DFT results

When Ge-site Si in melt-quenched amorphous GeO (atomic ratio Ge:O = 33.3:66.7) is calculated with DFT-HSE06 (remark: this method failed its lab check; a learned potential made the glass; only 3 of 6 sites gave a value; the carrier often lies away from the defect), the σ of ε(-1/-2) − E_VBM over sites is 0.31 eV.
We ran DFT-HSE06 on interstitial Ag in amorphous AlN (remark: this method failed its lab check in oxides; a learned potential made the glass; often metastable) and found that its σ of ε(+2/+1) − E_VBM over sites is 0.50 eV.
When O-site H in melt-quenched amorphous GaO (atomic ratio Ga:O = 40:60) is calculated with DFT-HSE06 (remark: this method failed its lab check; a learned potential made the glass), the σ of ε(0/-1) − E_VBM over sites is 0.30 eV and the σ of ε(+1/-1) − E_VBM over sites is 0.14 eV.
We ran DFT-HSE06 on Li on Al's site in amorphous Al2O3 (remark: this method failed its lab check; a learned potential made the glass) and found that its σ of ε(0/-1) − E_VBM over sites is 0.54 eV, its σ of ε(-1/-2) − E_VBM over sites is 0.45 eV and its σ of ε(0/-2) − E_VBM over sites is 0.49 eV.
We ran DFT-HSE06 on Ti-site Ba in melt-quenched amorphous TiO (atomic ratio Ti:O = 33.3:66.7) (remark: this method failed its lab check; a learned potential made the glass) and found that its σ of ε(0/-1) − E_VBM over sites is 0.17 eV, its σ of ε(-1/-2) − E_VBM over sites is 0.19 eV and its σ of ε(0/-2) − E_VBM over sites is 0.12 eV.
When Si-site Al in melt-quenched amorphous HfSiO (atomic ratio Hf:Si:O = 16.7:16.7:66.7) is calculated with DFT-HSE06 (remark: this method failed its lab check; a learned potential made the glass), the σ of ε(0/-1) − E_VBM over sites is 0.37 eV.
We ran DFT-HSE06 on Se on O's site in amorphous HfO2 (remark: this method failed its lab check; a learned potential made the glass) and found that its σ of ε(+2/+1) − E_VBM over sites is 0.39 eV, its σ of ε(+1/0) − E_VBM over sites is 0.09 eV, its σ of ε(0/-1) − E_VBM over sites is 0.29 eV and its σ of ε(+2/0) − E_VBM over sites is 0.19 eV.
We ran DFT-HSE06 on La-site Gd in melt-quenched amorphous LaSiO (atomic ratio La:Si:O = 18.2:18.2:63.6) (remark: this method failed its lab check; a learned potential made the glass) and found that its σ of ε(+1/0) − E_VBM over sites is 0.35 eV.
We ran DFT-HSE06 on Mn on Si's site in amorphous Hf2Si2O5N2 (remark: this method failed its lab check in oxides; a learned potential made the glass) and found that its σ of ε(+1/0) − E_VBM over sites is 0.26 eV, its σ of ε(0/-1) − E_VBM over sites is 0.22 eV and its σ of ε(-1/-2) − E_VBM over sites is 0.13 eV.
When a Pt interstitial defect in melt-quenched amorphous InGaZnO (atomic ratio In:Ga:Zn:O = 14.3:14.3:14.3:57.1) is calculated with DFT-HSE06 (remark: this method failed its lab check; a learned potential made the glass; only 2 of 6 sites gave a value), the σ of ε(0/-1) − E_VBM over sites is 0.11 eV.
We ran DFT-HSE06 on a Na interstitial defect in melt-quenched amorphous NbO (atomic ratio Nb:O = 28.6:71.4) (remark: this method failed its lab check; a learned potential made the glass; the carrier often lies away from the defect) and found that its σ of ε(+1/0) − E_VBM over sites is 0.09 eV.
When a F interstitial defect in melt-quenched amorphous AlHfO (atomic ratio Al:Hf:O = 25:12.5:62.5) is calculated with DFT-HSE06 (remark: this method failed its lab check; a learned potential made the glass), the σ of ε(0/-1) − E_VBM over sites is 0.21 eV.